Simulation summary

Zn2STe (space group R3m) (+0.75% uniaxial strain along [0001]) was studied in r2SCAN (remark: without LO-TO splitting), where its highest phonon wavenumber at q = 0 (without LO–TO splitting) equals 295 cm^-1.